First-principles data

BaAl2Zn2 in I4/mmm, no. 139 was studied in rev-vdW-DF2, where its formation energy per atom equals -0.3 eV atom⁻¹. TaSi2C3 in P3m1, no. 156 was studied in N12, where its formation energy per atom equals 0.0 eV atom⁻¹. Within DFT-LDA, ScZr4 in I4/m, no. 87 is found to have a formation energy per atom of 0.0 eV atom⁻¹. Within r2SCAN meta-GGA, LiCrO2 in Cmcm, no. 63 is found to have a formation energy per atom of -2.4 eV atom⁻¹. SrTlClBr2 in P21/m, no. 11 was studied in GGA-PBEsol, where its formation energy per atom equals -1.8 eV atom⁻¹. Cs2RbK3At6 in Cm, no. 8 was studied in N12, where its formation energy per atom equals -1.4 eV atom⁻¹. TaZrVN3 in P-6, no. 174 was studied in BEEF-vdW, where its formation energy per atom equals -1.0 eV atom⁻¹. CaCdO2 in R-3m, no. 166 was studied in vdW-DF-cx, where its formation energy per atom equals -2.3 eV atom⁻¹. MoSbAs in Cmc21 was studied in GGA-PBEsol, where its formation energy per atom equals 0.0 eV atom⁻¹. Within HSE06 hybrid DFT, Y2ZnAl in Fm-3m, no. 225 (remark: doubtful: it includes the strain energy of another functional's geometry) is found to have a formation energy per atom of -0.5 eV atom⁻¹. PbAg2SiS3Se in P1, no. 1 was studied in rev-vdW-DF2 (remark: doubtful: it includes the strain energy of another functional's geometry), where its formation energy per atom equals -0.5 eV atom⁻¹. La2Mn2O3S2 in I4/mmm, no. 139 was studied in r2SCAN meta-GGA (remark: not the ground state), where its formation energy per atom equals -2.6 eV atom⁻¹. InGaSe3 in Cmc21 was studied in r2SCAN+D3(BJ), where its formation energy per atom equals -0.7 eV atom⁻¹. Within r2SCAN meta-GGA, Hf3N in P6322, no. 182 is found to have a formation energy per atom of -1.1 eV atom⁻¹. Within AM05, LaCuZn2Al in Imm2, no. 44 (remark: doubtful: it includes the strain energy of another functional's geometry) is found to have a formation energy per atom of -0.3 eV atom⁻¹. MgCd2Zn3Se6 in P3m1 was studied in r2SCAN+D3(BJ)-ATM (remark: doubtful: it includes the strain energy of another functional's geometry), where its formation energy per atom equals -0.9 eV atom⁻¹.